[r2SCAN+rVV10] HfN2Zr in R-3m: bulk modulus = 275 GPa
[DFT-r2SCAN] Hf6TiZr(10-10) surface in P-6m2: surface energy = 2.00 J/m2
[DFT-HSE06] Tl2GeTeO6 in R3: calculated band gap = 3.19 eV
[DFT-r2SCAN] TeTi2Zr(010) surface in Cmcm: adsorption energy of CO by r2SCAN = -3.679 eV
[DFT-r2SCAN] BDyRu2 in Pnma: volume = 14.8 Å³/atom
[DFT-r2SCAN] OScY3 in Pm-3m: formation energy = -1.19 eV/atom
[DFT-HSE06] Ga4In2O9 in C2/m: calculated least direct gap = 3.62 eV, calculated band gap with spin-orbit coupling = 3.62 eV
[band alignment (HSE06, as a correction to r2SCAN)] Mo2O9Zn3(101) surface in P2_1/m (remark: about 1.2 eV more on a face of like energy): barrier for holes from cubic SiC by HSE06 = 1.49 eV
[DFT-r2SCAN] Mg7MoO16 in P1: density = 3.67 g/cm³, energy above competing phases = 325 meV/atom, cohesive energy = 4.42 eV/atom
[DFT-r2SCAN] Ir2Mo in Cmcm, elements: metals: energy of the cheapest swap of two unlike atoms = 0.80 eV
[DFT-HSE06] O10Sn3Ti2 in Cmm2: calculated least direct gap = 3.59 eV, calculated band gap with spin-orbit coupling = 3.60 eV
[r2SCANh] Mg2InSbN4 in Pmn21: volume = 13.8 Å³/atom
[DFT-r2SCAN] Ca3O4Sr in Cmmm, neutral O vacancy (V_O), O-rich limit: formation energy = 7.12 eV
[DFT-r2SCAN] V4SiSb2 in I4/mcm: bulk modulus = 89 GPa
[DFT-r2SCAN] Ag2HgGeSe2S2 in C2, neutral Ag vacancy, Ag-rich: formation energy = 0.62 eV
[DFT-r2SCAN] Ni5Rh5Th2 in Pmmm: volume = 15.4 Å³/atom
[DFT-r2SCAN] beta-Li3PO4 in Pmn21: depth of the self-trapped hole's level = 2.61 eV, hole self-trapping energy = 0.951 eV
[DFT-r2SCAN] Pt8Ta in I4/mmm: bulk modulus = 274 GPa
[DFT-r2SCAN] As2Li4Y(10-17) surface in R-3m: work function = 3.37 eV
[r2SCAN+U+rVV10] BiFeMnO6Sr in R3: bulk modulus = 162 GPa
[r2SCAN+rVV10] YPdGa3 in Pm-3m, (110) surface: surface energy = 1.26 J/m2
[r2SCAN+rVV10] Cu2MnTe2 in F-43m: volume = 21.4 Å³/atom
[DFT-HSE06] AlAsSZn in Pca2_1: calculated band gap = 2.91 eV
[r2SCAN+rVV10] NbO in Pm-3m: formation energy = -2.26 eV/atom [measured: formation enthalpy = -405.8 kJ/mol (298 K)]